1. amorphous ternary oxide containing indium and zinc in a mole ratio of 2 to 1, O atom (neighbours Zn at 1.91 Å (which has 5 O), Zn at 1.92 Å (4 O), In at 2.24 Å (4 O); 3.1 Å from the defect) at an O vacancy (charge 0; the missing O was bonded to 3 In; nearest metals In at 1.3 Å, In at 1.7 Å, In at 3.4 Å, Zn at 3.5 Å and In at 3.5 Å), 1 eV broadening, energies calibrated against the measured ZnO peak: r²SCAN with a full core hole (remark: such values missed their lab check; a learned potential made the glass; the structure isn't a minimum in HSE06; it may ionize in a larger cell; includes a lasting rearrangement of the glass) oxygen K-edge photoabsorption onset (defined by σ reaching 0.25 Mb) 531.15 eV, O K-edge XAS centroid (528–548 eV) 538.35 eV, position of the 1st of 2 absorption peaks at the O K edge 534.3 eV, energy of the 2nd of 2 peaks in the O K-edge XANES 539.6 eV